Calculated properties

| Crystal | Symmetry | System | Method | Remark | Result |
|---|---|---|---|---|---|
| bare β-Ga2O3(010) | - | N atom (in H8NSi3; bonded to 3 Si, and to Ga of the surface) of reacted trisilylamine (split into H8NSi3 (on Ga and O) and H (on Ga)), coverage 0.73 per nm² | PBEsol ΔSCF on r²SCAN+rVV10 geometries | not checked against measurements; the surface is metastable, as it has a lower form; other products may be lower | nitrogen 1s core-electron binding energy shift (ΔCEBE) from N bonded to 3 Si in gaseous SiH3(NSi2H6) 1.02 eV |
| HfO2 | Pca21 | Y on Hf's site next to interstitial H, charge +1, spin 1/2, about C1 symmetry, nucleus: H with 1 O at 0.97 Å, 2 Hf at 2.42 Å and 1 Y at 2.75 Å, part of the defect, 2.98 Å from the atom with the most spin | HSE | the electron may be partly the host's own | ¹H isotropic hyperfine coupling constant -0.07 MHz; ¹H anisotropic hyperfine constant b (A∥ = a + 2b) 2.34 MHz; net unpaired spin inside the atomic Voronoi polyhedron -0.002 electrons |
| gaseous TiCl3(NMe2) | - | name: trichloro(dimethylamido)titanium | CCSD(T)//ωB97X-D3(BJ) | not checked against measurements | vertical IP 9.55 eV; vertical electron affinity 1.43 eV; electron affinity (adiabatic) 1.96 eV |
| B–N bond cleavage in B(NH2)(OH)–NHB(NH2)2 (cluster model of BN) by aqueous H3PO4 | - | 3 further explicit waters, etchant at 1 mol/L, associative path | PBE0-D3(BJ)/SMD//B3LYP-D4 | this method missed its lab check | G(reactant complex) − G(separated reactants) at 25 °C -6.1 kJ mol⁻¹; activation free energy ΔG‡ from the isolated reactants to TS1 at 25 °C (H transfer with formation of the B-O bond) 19.2 kJ mol⁻¹; ΔG for forming the first intermediate, an adduct, from the separate reactants at 25 °C -31.5 kJ mol⁻¹; free energy of the second transition state (2 hydrogen transfers) with respect to the isolated reactants at 25 °C -12.9 kJ mol⁻¹; ΔG(separated reactants → adduct Int2) at 25 °C -44.3 kJ mol⁻¹; TS3 free energy vs. free reactants (B-N bond rupture, 25 °C) 1.8 kJ mol⁻¹ |